Calculated properties

With r2SCAN+rVV10, we obtain for SiI4 on clean TiN(100) (associative (non-dissociative) adsorption at 0.86 nm⁻²) (remark: partly dissociated, with a bond stretched by over 18%; at best metastable, as a reacted form is lower in r2SCAN+rVV10) a d_min(I_ads-Ti_surf) of 2.85 Å, a d_min(Si_ads-Ti_surf) of 2.68 Å and a largest change in I–Si bond distance upon adsorption of 0.480 Å.
Calculations on SiI4 adspecies on the Si termination of C54 TiSi2(111) with rev-vdW-DF2 yield a d_min(I–Ti), adsorbate I to surface Ti of 3.04 Å and a d_max(I-Si) within the adsorbate of 2.58 Å.
With rev-vdW-DF2, we obtain for CH3I bound to the Si-terminated (210) face of TiSi (unit cell with b < c < a) a d_min(I–Ti), adsorbate I to surface Ti of 2.82 Å, a C-H bond length of the adsorbed species of 1.09 Å and a C-I bond length of the adsorbed species of 2.19 Å.
With rev-vdW-DF2, we obtain for adsorbed I atom on Ti5Si3(0001) with mixed Si–Ti termination (remark: the program warned about an electronic state) a d_min(I–Ti), adsorbate I to surface Ti of 2.86 Å.
Calculations on HfI4 adsorbate on a hydroxylated TiO2(001) anatase surface with a terminal OH coverage of 4.7 per nm² (associative (non-dissociative) adsorption at 0.78 nm⁻²) with r2SCAN+rVV10 (remark: the real surface's reconstruction is left out) yield a d_min(I_ads-Ti_surf) of 3.06 Å, a d_min(Hf_ads-O_surf) of 2.06 Å and a largest change in Hf–I bond distance upon adsorption of 0.257 Å.